First-principles data

Q: What does rev-vdW-DF2 give for the CH2COH/Ir(111) adsorption system?
A: The nearest-neighbour C_ads–Ir_surf distance is 1.93 Å, the C-H bond length of the adsorbed species is 1.10 Å, the carbon–carbon bond length in the adsorbate is 1.48 Å, the C-O bond length of the adsorbed species is 1.32 Å and the O-H bond length of the adsorbed species is 0.98 Å.